First-principles data

mBEEF run on VNi2Zn in P4/mmm, (110) surface, 5.4 Å film finished: E_vac − E_F = 4.54 eV